{"compound": "La2IrZnC", "space_group": "P4/mmm", "method": "r2SCAN", "optical dielectric constant (real part, 633 nm)": -7.3, "imaginary part of the dielectric constant at a wavelength of 633 nm": 15}